First-principles data

ZrAgIn (P63/mmc) / r2SCAN / worst-axis ρ0λ: 30.9 ×10⁻¹⁶ Ω m²
Co1 Pt1 W2 (I4/mmm) / r2SCAN / NN Co–Pt separation: 2.68 Å / W–W nearest-neighbor distance: 2.68 Å
Ac2 At2 Pb1 (R-3m) / r2SCAN+rVV10 / actinium 6d occupation number per atom: 1.9 / occupied Ac 6d band centre relative to the VBM: -2.21 eV / actinium 5f occupation number per atom: 0.3 / occupied Ac 5f band centre relative to the VBM: -1.98 eV / lead 6s occupation number per atom: 1.4 / occupied Pb 6s band centre relative to the VBM: -7.64 eV
Nb2 Se4 Zn1 (C2/m) / r2SCAN / position of the reflectivity dip: 690 nm / dip reflectance: 31 %
B1 O5 Ti1 Y1 (C2/c) / r2SCAN / average atomic basin volume of yttrium from Bader analysis: 12.3 Å^3 / average atomic basin volume of titanium from Bader analysis: 6.7 Å^3 / average atomic basin volume of boron from Bader analysis: 1.3 Å^3 / average atomic basin volume of oxygen from Bader analysis: 12.4 Å^3
Al3 S5 Tl1 (C2/m) / r2SCAN / VB1–VB2 splitting: 0.18 eV
Cu9 O32 P8 (P-1) / HSE06 / calculated smallest direct gap: 0.24 eV
Cl4 Hg2 In1 Tl1 (P1) / r2SCAN + spin-orbit coupling / SOC-induced valence-band spin splitting: 0.00 meV / k-linear spin-splitting coefficient of the valence band: 0.11 eV Å / conduction band spin-splitting energy: 78 meV / coefficient α of the linear-in-k spin splitting in the conduction band: 0.43 eV Å